DFT results

Within r²SCAN, Ir3Pd (space group I4/mmm) is found to have a formation energy per atom of 0.13 eV atom⁻¹. Hf3Ni2RhAl3 (space group P-62m) was studied in r²SCAN, where its formation energy per atom equals -0.73 eV atom⁻¹.